Simulation summary

a free-standing (011) film of 8 cation layers cut from polar orthorhombic (Pca21) Hf0.5Zr0.5O2 (polar axis c, Hf and Zr in alternate planes, with 3 HCl taken up on each face per 37 Å² cell) was studied in one-shot HSE06 on r2SCAN+rVV10 orbitals and geometries (remark: not checked against measurements; it may have no barrier to the lower form; some molecules are loosely bound and turn easily; sensitive to the arrangement of H; only metastable; the k-mesh can miss a band edge), where its ionization potential of the positively poled surface equals 6.02 eV, its ionization energy of the negative polar surface equals 8.22 eV, its electron affinity of the positive polar surface equals 3.42 eV, its electron affinity χ of the negatively poled surface equals 5.62 eV and its calculated band gap (counting any surface states) equals 2.60 eV.
a slab model of the tetragonal HfO₂ (112) surface (P42/nmc, free-standing, 8 cation layers) (indexed on a 3.6 × 3.6 × 5.2 Å cell, with 1 HCl taken up on each face per 36 Å² cell) was studied in r2SCAN+rVV10 (remark: the same calculation in HSE06 missed its lab check; it may have no barrier to the lower form; sensitive to the arrangement of H; only metastable; the k-mesh can miss a band edge), where its ionisation energy from the bulk band edge (mean of both faces) equals 8.86 eV.
Within HSE06 on r2SCAN+rVV10 geometries, a substrate-free ZrO₂ film 6 cation layers thick, cut parallel to the (001) plane of the monoclinic P21/c crystal (at +1.5% biaxial strain, bare) (remark: this method missed its lab check; the k-mesh can miss a band edge) is found to have an ionisation energy from the bulk band edge (mean of both faces) of 8.20 eV.